Computed values

When GaMn2NZr3 [Fd-3m, No. 227] is calculated with r2SCAN, the volume is 16.1 Å³ per atom.
We ran r2SCAN on Sr2YBiSe5 [C2] and found that its density is 5.21 g/cm³, its energy above competing phases is 69 meV/atom and its cohesive energy is 4.24 eV/atom.
We ran HSE06 on K8SrCaW4ReO20(AsO4) [P1] and found that its formation energy is -2.19 eV per atom.
We ran r2SCAN on CMnN2Th2 [Immm, No. 71] and found that its density is 10.42 g/cm³, its energy above competing phases is -6 meV/atom, its cohesive energy is 6.58 eV/atom and its states at Fermi level is 0.10 per eV per atom.
We ran G0W0 from r2SCAN, before the exciton on CsIBr2 [Pnma] and found that its calculated band gap by G0W0, before the exciton is 4.29 eV.
When B2Ir5Sc2Ti [P4/mbm, No. 127] is calculated with r2SCAN, the volume is 13.6 Å³ per atom.
When BaFe2Ge2 [I4/mmm, No. 139] is calculated with r2SCAN, the calculated band gap is 0.00 eV.
When CaCuNiTe3 [P21/m] is calculated with r2SCAN (remark: the magnetic order is undecided), the net magnetic moment is 0.02 μB per atom.